r2SCAN predicts that a (100)-oriented surface of Cd5SSe4 (space group #44) (4.3 Å thick layer) has a mean distance to the nearest neighbour of 2.534 Å, a distance between the film's outermost nuclei of 2.744 Å and a shortest distance between two atoms of 2.460 Å.

PBE gives a (001)-oriented surface of fcc Cu (16.3 Å thick layer) a mean distance to the nearest neighbour of 2.560 Å, a distance between the film's outermost nuclei of 14.52 Å and a shortest distance between two atoms of 2.539 Å.

PBE gives a (001)-oriented surface of K2NiF4-type Ba2RuO4 (space group #139) (13.6 Å thick layer) a mean distance to the nearest neighbour of 2.240 Å, a distance between the film's outermost nuclei of 10.90 Å and a shortest distance between two atoms of 2.008 Å.

PBEsol gives a (010)-oriented surface of SiO2 (space group #33) (7.1 Å thick layer) a mean distance to the nearest neighbour of 1.586 Å, a distance between the film's outermost nuclei of 5.923 Å and a shortest distance between two atoms of 1.525 Å.

LDA gives the (110) surface of Cs2NaScF6 (space group Fm-3m) (12.1 Å film) a mean distance to the nearest neighbour of 2.198 Å, a distance between the film's outermost nuclei of 11.63 Å and a shortest distance between two atoms of 1.923 Å.

PBE predicts that a (100)-oriented surface of Co2GeSi (space group #4) (4.5 Å thick layer) has a mean distance to the nearest neighbour of 2.346 Å, a distance between the film's outermost nuclei of 3.140 Å and a shortest distance between two atoms of 2.298 Å.

PBE predicts that a (0001)-oriented surface of Fe2PtNi9 intermetallic (space group #164) (6.2 Å thick layer) has a mean distance to the nearest neighbour of 2.519 Å, a distance between the film's outermost nuclei of 4.134 Å and a shortest distance between two atoms of 2.510 Å.

PBE gives a (10-10)-oriented surface of Fe2Ni intermetallic (space group #164) (7.0 Å thick layer) a mean distance to the nearest neighbour of 2.404 Å, a distance between the film's outermost nuclei of 4.790 Å and a shortest distance between two atoms of 2.392 Å.